DFT results

r²SCAN+U run on BaVSi2O6 [I4/m, #87] (remark: the magnetic order is undecided) finished: magnetization M = 0.00 μ_B/atom
r²SCAN+U run on lutetium manganite [P6_3cm, #185] (remark: the magnetic order is undecided) finished: magnetization M = 0.27 μ_B/atom
r2SCAN meta-GGA run on HfTi2O6 [Pbcn] finished: magnetization M = 0.00 μ_B/atom
r²SCAN+rVV10 run on Ni2Sc2Te5 [P2_1/m, #11] finished: magnetization M = 0.00 μ_B/atom